Calculated properties

| Compound | Case | Theory | Remark | Nearest-neighbour distance from Ba [Å] |
|---|---|---|---|---|
| an extra Ba atom in organosilicate glass (SiCOH) with one methyl group to each Si | charge +1, mean over cells' lowest sites | r²SCAN | this method missed its lab check; the glass is a bond-switching model | 2.81 |
| interstitial Ba atom in amorphous hydrogenated silicon carbonitride, a-SiCN:H, containing 39 at.% H | charge +2, mean over cells' lowest sites | r²SCAN | this method missed its lab check; the glass is a bond-switching model | 2.60 |